When a sheet of hexagonal InGaS2 (space group P6_3mc) (N = 3 layers) is calculated with r2SCAN+D3(BJ), the electron effective mass is 0.22 m_e.
We ran DFT-PBEsol on tetragonal Y4Ni8AlGaGe6 (space group I-42m) and found that its density of states within about 0.4 eV of the Fermi level is 0.601 states/eV per atom, its shear modulus (Hill average) is 56.87 GPa, its Young's modulus (Hill average) is 149.7 GPa, its highest zone-centre vibration of the computed cell is 333.0 cm⁻¹, its energy of mixing from Y2Ni4GaGe3 and Y2Ni4AlGe3 in the P-4m2 structure is -0.406 meV/atom and its Poisson's ratio (Hill average) is 0.316.
When zirconium incorporated on the tungsten sublattice in tetragonal WCoPt2 (space group I4/mmm) (substituted fraction x = 1/9) is calculated with PET-OMat-S (machine-learned potential), the substitution energy is -2.38 eV.
We ran DD-r2SCANH on a neutral O vacancy in K3ReC4N4O2 (space group P-1) (28-atom cell) and found that its calculated widest gap near the Fermi level is 4.006 eV, its calculated gap between filled and empty levels is 4.006 eV and its net spin moment of the cell is 2 μB.
When bromine incorporated on the selenium sublattice in rhombohedral Sc5SeS4 (space group R-3m) (substituted fraction x = 1/4) is calculated with BEEF-vdW (remark: doubtful: it includes the strain energy of another functional's geometry), the substitution energy is 1.00 eV.
When orthorhombic Ni2GeSi (space group Pmc2_1) is calculated with MACE-MPA-0 (machine-learned potential), the formation energy is -0.39 eV/atom.
When the (101) surface of NbNi2Zn3 (space group P4/mmm) (10.9 Å film) is calculated with DFT (r2SCAN), the work function is 4.50 eV.
We ran SevenNet-l3i5 (machine-learned potential) on tetragonal Ta4NbC5 (space group I4/m) (remark: without LO-TO splitting) and found that its highest zone-center phonon is 607 cm-1.